[r2SCAN+SOC] AgAuLaPd (R3m), (11-20) facet, 9.2 Å thick film: electronic density of states near the Fermi level (within about 0.2 eV) = 0.486 states/eV per atom
[LDA] V5Cr4 (I4/mmm), (110) surface, 18.4 Å film: electronic density of states near the Fermi level (within about 0.2 eV) = 1.018 states/eV per atom
[WC] Ge2TaZr2 (P4/mbm), (100) facet, 6.9 Å thick film: electronic density of states near the Fermi level (within about 0.2 eV) = 1.069 states/eV per atom
[HSE06+D3(BJ)] NbSSe3W (Pmn21), 2D form, thickness of 2 layers: electronic density of states near the Fermi level (within about 0.2 eV) = 0.318 states/eV per atom